Computed values

* hexagonal Li3P (P63/mmc): r²SCAN enthalpy of formation -0.82 eV/atom
* Ga₂SeTe₂ (Cm): r²SCAN (remark: doubtful: it includes the strain energy of another functional's geometry) enthalpy of formation -0.40 eV/atom
* SnPbSeTe (Pmm2): DFT-LDA (remark: doubtful: it includes the strain energy of another functional's geometry) enthalpy of formation -0.35 eV/atom
* Al₅MgPt (P4/mmm): HSE (remark: doubtful: it includes the strain energy of another functional's geometry) enthalpy of formation -0.40 eV/atom
* Al₄In₂P₃Sb₃ (P3m1): MACE-MPA-0 (machine-learned potential) enthalpy of formation -0.24 eV/atom
* FeInLa₂O₆ (R3̄): optB86b-vdW (remark: not the ground state; doubtful: it includes the strain energy of another functional's geometry) enthalpy of formation -2.63 eV/atom
* MgO₄Os (P2/c): MACE-MPA-0 (machine-learned potential) enthalpy of formation -1.72 eV/atom
* C₆Hf₄MoNb (C2/m): PET-OMat-S (machine-learned potential) enthalpy of formation -0.77 eV/atom
* Ca₂IO₅ (C2): r²SCAN enthalpy of formation -1.84 eV/atom
* AlNaTe₂ (C2): DFT-LDA enthalpy of formation -0.56 eV/atom
* MgS₃TeZn₃ (Amm2): PET-MAD-S 1.6 (machine-learned potential) enthalpy of formation -1.04 eV/atom
* NbP₂ (C2/m): MS0 enthalpy of formation -0.69 eV/atom
* AgBiBr₆Na₂ (R3): r²SCAN enthalpy of formation -1.25 eV/atom
* O₈Sr₆Ti (Fm3̄m): GGA-PBEsol enthalpy of formation -2.93 eV/atom
* Ag₂CaSiTe₄ (I4̄2m): TM (remark: doubtful: it includes the strain energy of another functional's geometry) enthalpy of formation -0.33 eV/atom
* AgMgSn (I4mm): DFT-LDA enthalpy of formation -0.11 eV/atom